When Hf3 O1 Si1 in Cmcm (pressurized to 6 GPa) is calculated with r²SCAN, the average volume per atom is 15.2 A^3/atom.

We ran r²SCAN on ordered Ga<sub>0.2</sub>Al<sub>0.8</sub>P<sub>0.8</sub>As<sub>0.2</sub> in R3m (sheared by +1.2% between the [0001] and [11-20] axes) (remark: doubtful) and found that its electron effective mass is 0.33 m_e.

We ran PET-OMAD-S (machine-learned potential) on C3 N8 Si3 in P-6 and found that its average volume per atom is 8.2 A^3/atom.

We ran r2SCAN+D3(BJ) on Pb1 Te2 Zn1 in R3m (+2% (0001) biaxial strain, out-of-plane dimension fixed) (remark: without LO-TO splitting) and found that its highest optical phonon frequency at Γ is 200 cm⁻¹.